crystal, space group, theory, modulus of rigidity [GPa], elastic modulus (E) [GPa]
PaSc3, P-6m2, DFT (r2SCAN), 40, 99